First-principles data

## amorphous mixed oxide of indium, gallium and zinc in the atomic proportions 1:4:1, O atom (bonded to 2 Ga and 1 Zn; 2.69 Å from the defect) at an O vacancy holding two H (charge 0; as two H on metals; the missing O was bonded to 3 Ga and 1 Zn; nearest metals Ga at 1.7 Å, Ga at 2.0 Å, Ga at 2.4 Å, Zn at 2.7 Å and Ga at 3.5 Å)
LAK on r2SCAN geometries results
remark: such values missed their lab check; a learned potential made the glass
¹⁷O C_Q: 4.54 MHz

## substitutional Ti on the Ta site 0.9 Å below the N-terminated ε-TaN(10-11) surface
BEEF-vdW on rescaled rev-vdW-DF2 geometries results
remark: the same calculation in rev-vdW-DF2 missed its lab check on pure metals
formation energy of substitutional Ti on the Ta site (referenced to the elemental solids): -0.80 eV
energy change on moving the impurity to this site from an equivalent site 3.3 Å below the surface: -0.09 eV

## amorphous In-Ga-O with In:Ga = 1:2, In atom (bonded to 6 O at 2.10 to 2.39 Å), quenched sample no. 7, free of defects
HSE06 on r2SCAN geometries results
remark: such values missed their lab check, which had only other elements; a learned potential made the glass
indium-115 quadrupolar coupling C_Q: 155 MHz

## gas-phase dissociation Ru(CO)2(tBu-dad)⁺ → Ru(CO)2 + tBu-dad⁺, tBu-dad: 1,4-di-tert-butyl-1,4-diazabutadiene
ωB97M-V//ωB97X-D3(BJ) results
remark: not checked against measurements
E_diss at 0 K: 5.51 eV

## TiSi₂O₆ with an amorphous structure, one Cl2 molecule, at the minimum-energy site of one simulation cell, centre 3.06 Å from the closest atom of the guest-free glass, closest contact Cl···O = 2.50 Å
PBE0-D3(BJ) on r2SCAN+rVV10 geometries results
remark: not checked against measurements; a learned potential made the glass; for the intact gas, which may also react with the glass
energy of solution from the gas phase (negative if energetically favourable): -0.37 eV

## antiparallel bilayer ZnCl₂ (CdI₂ structure) in AbC AcB stacking, bottom-up stacking notation, uppercase anions
HSE06 on r2SCAN+rVV10 geometries results
remark: not checked against measurements
calculated band-gap energy: 6.0 eV

## tetragonal SrTiO3 in I4/mcm, Tc on Ti's site, charge 0, spin 3/2, about C1 symmetry
HSE06 results
remark: some of the distortion may be the host's own
integrated spin density summed over all O sites: 0.64 electrons
integrated spin density summed over all Sr sites: 0.01 electrons
integrated spin density summed over all Tc sites: 2.22 electrons
integrated spin density summed over all Ti sites: 0.13 electrons

## Al₂SiO₅ with an amorphous structure, reaction Si-O + H2 → Si-H + H-O of one molecule with one Si-O bond, attack on Si with 4 O ligands, at one bond of length 1.57 Å selected for a low TS, leaving O attached to 1 Si and 1 Al at 121° relative to the bond
rev-vdW-DF2 on r2SCAN+rVV10 geometries results
remark: the same calculation in r2SCAN+rVV10 missed its lab check on reaction energies; a learned potential made the glass; the search is unsure in glasses with a metal; the attacked bond doesn't fully break
ΔE_rxn (vs. free molecule + empty glass, negative = favourable): 0.85 eV

## amorphous InGaZn₄O₇ with an amorphous HfO₂ overlayer, O atom (bonded to 1 H at 0.97 Å and 2 Hf at 2.24 to 2.31 Å; bonded to the added H; 0.3 Å into the amorphous HfO2 from the interface) at an O vacancy with added 2 H (charge +4; 0.5 Å into the amorphous InGaZn4O7 from the interface) in a stack
HSE06 ΔSCF results
remark: atoms' shifts narrowly missed their lab check; one small model of the interface; includes a wider rearrangement of the stack; an unsure alignment; atoms move off their sites; the passivant doesn't stay bonded at the defect; the defect has rebonded away from its first site
defect-induced shift in the O 1s binding energy of the same atom: 2.26 eV

## P diffusion along the Σ5 (210)[001] symmetric tilt grain boundary in fcc Rh
PBEsol results
remark: the same calculation in r2SCAN missed its lab check
solute segregation energy from the preferred site in bulk rhodium (negative for binding): -1.89 eV

## unsupported ultrathin film of rutile-phase GeO₂ (P42/mnm) consisting of 6 cation planes parallel to (101), 2×1 supercell, 6 H₂O adsorbed on each surface per 46 Å² cell
r2SCAN+rVV10 results
remark: not checked against measurements
average charge from Bader analysis for surface H₂O not attached to any cation: 0.00 e

## wurtzite AlN in P63mc, B on Al's site next to Zr on Al's site, charge 0, spin 1/2, about C1 symmetry, nucleus: B with 4 N at 1.59 to 1.72 Å, part of the defect, 3.15 Å from the atom with the most spin
HSE06 results
remark: in a test radical the isotropic part was over 25% off the all-electron value
smallest-magnitude principal value of the ¹¹B hyperfine tensor: 30.3 MHz
intermediate-magnitude principal value of the ¹¹B hyperfine tensor: 30.7 MHz
largest-magnitude principal value of the ¹¹B hyperfine tensor: 36.3 MHz
core contribution to A_iso(¹¹B): -1.30 MHz

## ordered Hf₀.₅Zr₀.₅O₂ in Pc, No. 7, zirconium–oxygen divacancy, 1Hf+2Zr-coordinated O site (mean 2.11 Å), net spin polarization 1 μB in the -1 charge state and 0 μB in the -2 charge state
DD-r2SCAN results
remark: one charge is never the lowest (negative U); such values missed their lab check
energy released on relaxing charge state -1 from the equilibrium geometry of charge state -2 to its own: 1.33 eV
electron–phonon coupling strength (Huang–Rhys factor) in charge state -1, from the geometry of charge state -2: 40
ħω_eff, charge state q = -1, along the -1/-2 configuration coordinate: 29 meV
energy released on relaxing charge state -2 from the equilibrium geometry of charge state -1 to its own: 1.57 eV
electron–phonon coupling strength (Huang–Rhys factor) in charge state -2, from the geometry of charge state -1: 46
ħω_eff, charge state q = -2, along the -1/-2 configuration coordinate: 30 meV

## amorphous Ga-Zn-O with Ga:Zn = 1:5, O atom (bonded to 1 Ga and 2 Zn; 3.02 Å from the defect) at an O vacancy holding two H (charge +2; as one H on metal and a hydroxyl; the missing O was bonded to 1 Ga and 3 Zn; nearest metals Ga at 1.8 Å, Zn at 1.9 Å, Zn at 2.5 Å, Ga at 3.2 Å and Zn at 3.2 Å)
r2SCAN results
remark: such values missed their lab check; a learned potential made the glass
¹⁷O C_Q: 5.50 MHz
electric field gradient asymmetry parameter: 0.20

## InGaZnO₄ in P2/m, No. 10, interstitial O complexed with Sn replacing In, with an ordered cation distribution, In sublattice site surrounded by 6 O at 2.19 Å on average, net spin moment 1 μB when the charge is 0 and 0 μB when it is -1
r2SCAN + one-dimensional multiphonon theory with HSE06 coupling results
remark: one charge is never the lowest (negative U); a lower electronic state was found; it has rearranged away from the named sites; the pair isn't bound at some charges; the carrier changes its orbital on the way; one vibration describes it poorly; such values missed their lab check badly, and real capture can be far faster
direct nonradiative multiphonon electron capture cross section at room temperature, initial charge state 0: 1.3e-21 cm²

## first transition structure for hydrolytic scission of the In-As bond of In(OH)₂(H₂O)-AsH₂, a molecular model of InAs, in water, 6 further explicit waters, in pure water, hydrolysis; at this point: 2 H transfers
B3LYP-D4/C-PCM results
length of the In–As bond to the leaving group: 2.598 Å
abs(ν_imag): 996 cm⁻¹